* the reaction Ru(hfac)2(CO)2* → Ru(hfac)(CO)2* + hfac* on Ru(0001) precovered with 15.7 Zn per nm², 1.59 nm² cell, hfac: hexafluoroacetylacetonate: RPBE//rev-vdW-DF2 (remark: DFT didn't follow the whole path) E<sub>a</sub>,app (from the gas-phase reactant) 2.25 eV